Sn2HfGeAs4 (Cm) / r²SCAN / mean atomic volume: 29 A^3/atom
InAsSb2Se2Te4 (Pm) / BEEF-vdW / mean atomic volume: 31 A^3/atom
orthorhombic LiLaSrSSe$_{2}$ (No. 63) / r²SCAN / mean atomic volume: 26 A^3/atom
orthorhombic Al$_{2}$LuN$_{3}$ (No. 44) / r²SCAN+rVV10 / mean atomic volume: 12 A^3/atom
ScIrGa2 (Cmcm) / r²SCAN+SOC / mean atomic volume: 17 A^3/atom
orthorhombic Al$_{3}$RhIr$_{2}$ (No. 65), +2% (001) biaxial strain / GGA-PBEsol / mean atomic volume: 14 A^3/atom
triclinic Ga$_{2}$ZnSSe$_{3}$ (No. 1) / PET-OMat-S (machine-learned potential) / mean atomic volume: 24 A^3/atom
MoSi2-type AlAu$_{2}$, +0.5% (001) biaxial strain / LDA / mean atomic volume: 16 A^3/atom